First-principles data

compound	case	method	remark	vertical PL energy, conduction band electron captured by the defect at q = -4 [eV]	vertical electron photoionization energy of the defect in charge state -5 [eV]
monoclinic HfO2	Au-on-Hf substitution, M_tot = 1 μ_B at q = -4, M_tot = 0 μ_B at q = -5	HISS	it has rearranged away from the named sites; one charge is never the lowest (negative U); an unsure charge correction; such values missed their lab check	0.11	2.89